With r2SCAN, we obtain for ScRu3Ga2 (Cmmm) a formation energy per atom of -0.48 eV/atom.
Calculations on BaGaAs (P3m1) with r²SCAN+rVV10 yield a modulus of the gallium nuclear quadrupole coupling e²Qq/h of 20.7 MHz, a maximum gallium nuclear quadrupole resonance (NQR) frequency of 10.4 MHz, a principal component of the electric field gradient at the arsenic site of -7.36 ×10²¹ V/m², an asymmetry parameter of the electric field gradient at As of 0.00, a modulus of the arsenic nuclear quadrupole coupling e²Qq/h of 55.3 MHz and a maximum arsenic nuclear quadrupole resonance (NQR) frequency of 27.7 MHz.
With r2SCAN, we obtain for MgMnPd2 (P4/mmm) a manganese 3d occupation number per atom of 5.4, an occupied Mn 3d band center relative to the Fermi level of -3.56 eV, a palladium 4d occupation number per atom of 9.5 and an occupied Pd 4d band center relative to the Fermi level of -3.46 eV.
Calculations on Sr10CoFe4Mo5O30 (P1) with r²SCAN+U yield a formation energy per atom of -2.54 eV/atom.
Calculations on EuIrAl4Si2 (P4/mmm) with r2SCAN yield a mean atoms-in-molecules (AIM) basin volume for Eu of 19.3 Å³, a mean atoms-in-molecules (AIM) basin volume for Ir of 40.4 Å³, a mean atoms-in-molecules (AIM) basin volume for Al of 7.3 Å³ and a mean atoms-in-molecules (AIM) basin volume for Si of 27.9 Å³.
With r2SCAN, we obtain for recoil-free γ-ray resonance absorption by tin-119 in V2CuSn (P4/mmm) a δIS (Sn, rel. to CaSnO3 or SnO2) of 1.49 mm/s, a ΔEQ(Sn) of 0.92 mm/s, a principal component of the electric field gradient at the tin site of -11.0 ×10²¹ V/m² and an asymmetry parameter of the electric field gradient at Sn of 0.00.
Calculations on La2Ni4GaSi (P-3m1) with r2SCAN yield a ħω_p of 4.50 eV, a vF,rms of 4.31 ×10⁵ m/s, a λ × ρ0 of 11.6 ×10⁻¹⁶ Ω m², a minimum plasma energy ħω_p of 2.92 eV, a ħω_p (max) of 5.11 eV and a best-axis ρλ of 9.18 ×10⁻¹⁶ Ω m².
Calculations on ZrRhIn2 (Cmcm) with r2SCAN yield a computed VBM–CBM gap of 0.00 eV.